Computed values

- CaAg2Sn2Cl8 (Pnn2), carriers: holes: HSE06 with spin-orbit coupling where it matters, at 300 K HSE06 density-of-states hole mass m$_{dh}$ 0.68 m₀